compound  case  functional  remark  result
an isolated pair of neutral Nb and Tl atoms  lowest electronic state found, relative to the separate atoms  scalar-relativistic CCSD(T)  not checked against measurements; lacks spin-orbit coupling, which matters here  interaction potential at an internuclear distance of 1.1 Å 182.6 eV; interaction potential at an internuclear distance of 1.2 Å 121.0 eV; interaction potential at an internuclear distance of 1.3 Å 81.49 eV; interaction potential at an internuclear distance of 1.4 Å 55.11 eV; interaction potential at an internuclear distance of 1.5 Å 37.29 eV; interaction potential at an internuclear distance of 1.6 Å 25.14 eV
an isolated pair of neutral Ar and Ge atoms  lowest electronic state found, relative to the separate atoms  scalar-relativistic PBE0  not checked against measurements  interaction potential at an internuclear distance of 1.1 Å 67.44 eV; interaction potential at an internuclear distance of 1.2 Å 45.23 eV; interaction potential at an internuclear distance of 1.3 Å 30.24 eV; interaction potential at an internuclear distance of 1.4 Å 20.23 eV; interaction potential at an internuclear distance of 1.5 Å 13.57 eV; interaction potential at an internuclear distance of 1.6 Å 9.136 eV
neutral P atom interacting with a neutral Rh atom in vacuum  lowest electronic state found, relative to the separated-atom limit  scalar-relativistic MP2  not checked against measurements  interaction potential at an internuclear distance of 0.2 Å 11999.6 eV; interaction potential at an internuclear distance of 0.25 Å 7356.4 eV; interaction potential at an internuclear distance of 0.3 Å 4852.1 eV; interaction potential at an internuclear distance of 0.35 Å 3381.8 eV; interaction potential at an internuclear distance of 0.4 Å 2386.7 eV; interaction potential at an internuclear distance of 0.45 Å 1702.8 eV
neutral Ar atom interacting with a neutral Cu atom in vacuum  lowest electronic state found, relative to the separated-atom limit  scalar-relativistic LDA  not checked against measurements  interaction potential at an internuclear distance of 0.5 Å 998.7 eV; interaction potential at an internuclear distance of 0.6 Å 539.4 eV; interaction potential at an internuclear distance of 0.7 Å 296.7 eV; interaction potential at an internuclear distance of 0.8 Å 172.8 eV; interaction potential at an internuclear distance of 0.9 Å 106.3 eV; interaction potential at an internuclear distance of 1 Å 67.61 eV